First-principles data

Q: What does GGA-PBEsol give for Heusler ZrNi2Ga (Fm-3m)?
A: The formation energy from the elements is -0.57 eV per atom.

Q: What does MS0 give for BeTe₂Zn (P4̄m2)?
A: The formation energy from the elements is -0.44 eV per atom.

Q: What does PET-OMat-S (machine-learned potential) give for BaGa₂Se₄ (Cccm)?
A: The formation energy from the elements is -1.09 eV per atom.

Q: What does RPA@r²SCAN give for ordered Al₀.₇₅In₀.₂₅N (P4̄3m)?
A: The formation energy from the elements is -1.14 eV per atom.

Q: What does r²SCAN give for C₂InMn₂ (Cmmm) (remark: not the ground state; doubtful)?
A: The formation energy from the elements is 0.43 eV per atom.

Task: estimate the r²SCAN result for In2AlGaB2P6 (P1).
Answer: formation energy from the elements -0.30 eV per atom

Q: What does LAK give for stannite Cu2CdSiTe4 (I-42m) (remark: doubtful: it includes the strain energy of another functional's geometry)?
A: The formation energy from the elements is -0.24 eV per atom.

Q: What does r²SCAN give for C₇Ge (P4̄3m)?
A: The formation energy from the elements is 0.70 eV per atom.

Task: estimate the r²SCAN+D3(BJ) result for Al3Se2S2 (C2/m).
Answer: formation energy from the elements -0.96 eV per atom

Task: estimate the GGA-PBEsol result for CrCo5 (Cmmm) (remark: doubtful).
Answer: formation energy from the elements 0.04 eV per atom

Q: What does LDA give for CdPb₃S₅Sn (R3m) (remark: doubtful: it includes the strain energy of another functional's geometry)?
A: The formation energy from the elements is -0.57 eV per atom.

Q: What does HSE06 give for In₃Os (P4₂/mnm)?
A: The formation energy from the elements is -0.09 eV per atom.

Q: What does SCAN give for Pd₃Pt (P6̄m2)?
A: The formation energy from the elements is 0.00 eV per atom.

Task: estimate the PET-MAD-S 1.6 (machine-learned potential) result for AlZn₂Zr (P4/mmm) (remark: doubtful: it relaxed to a cell whose proportions differ from the given one's by over 8%).
Answer: formation energy from the elements -0.24 eV per atom

Task: estimate the rVV10 result for CdPdTi₆ (Pm3̄).
Answer: formation energy from the elements -0.12 eV per atom

Q: What does LDA give for CdIn₂Sr₃ (P4/mmm) (remark: doubtful: it includes the strain energy of another functional's geometry)?
A: The formation energy from the elements is -0.41 eV per atom.

Q: What does GGA-PBEsol give for As₄CuTi₂ (P4̄m2)?
A: The formation energy from the elements is -0.51 eV per atom.

Task: estimate the GGA-PBEsol result for In2Al2As3P (Amm2).
Answer: formation energy from the elements -0.32 eV per atom

Q: What does rev-vdW-DF2 give for RuMo2Al (Ama2) (remark: doubtful: it includes the strain energy of another functional's geometry)?
A: The formation energy from the elements is -0.17 eV per atom.

Task: estimate the PET-OMat-S (machine-learned potential) result for BrI₂K₂Li (Immm).
Answer: formation energy from the elements -1.55 eV per atom

Q: What does LDA give for AuGaNi₂ (Fm3̄m)?
A: The formation energy from the elements is -0.20 eV per atom.

Q: What does r²SCAN give for ordered Mg₀.₂₅Cd₀.₂₅Zn₀.₅S (Cm)?
A: The formation energy from the elements is -1.11 eV per atom.

Q: What does rVV10 give for AgCaClTe (R3̄m)?
A: The formation energy from the elements is -1.39 eV per atom.

Task: estimate the r²SCAN result for CoCs₂F₆ (Fm3̄m) (remark: doubtful: the run may have ended in a false, metastable or unconverged electronic or spin state).
Answer: formation energy from the elements -2.52 eV per atom

Q: What does AM05 give for ordered Rb₂Se₀.₅Te₀.₅ (R3̄m) (remark: doubtful: it includes the strain energy of another functional's geometry)?
A: The formation energy from the elements is -1.00 eV per atom.

Q: What does r²SCAN give for Mg₅NbO₆ (C2/m) (remark: doubtful: a missing or small moment may come from starting with too little spin, or none)?
A: The formation energy from the elements is -2.49 eV per atom.

Q: What does AM05 give for IrNiSn₄ (P4/mmm)?
A: The formation energy from the elements is -0.28 eV per atom.

Q: What does mBEEF give for Fe₃Hf₈Ni (P422)?
A: The formation energy from the elements is -0.20 eV per atom.

Task: estimate the HSE06 result for MgYZn2Al (I-4m2).
Answer: formation energy from the elements -0.32 eV per atom

Task: estimate the PET-OMAD-S (machine-learned potential) result for Cu₃Si₂ (R3̄m).
Answer: formation energy from the elements 0.02 eV per atom

Task: estimate the LDA result for Sr2CuPdCl8 (Fmmm) (remark: not the ground state; doubtful).
Answer: formation energy from the elements -1.88 eV per atom

Q: What does GGA-PBEsol give for Ba₂CoGa (R3m)?
A: The formation energy from the elements is -0.09 eV per atom.